Calculated properties

When Hf₂SiB (space group I4₁md, tetragonal) is calculated with DFT-r2SCAN, the atomic volume is 14.8 Å³ per atom.

When Zr₆CuSn₂ (space group Cmcm, orthorhombic) is calculated with r2SCAN+rVV10, the atomic volume is 21.0 Å³ per atom.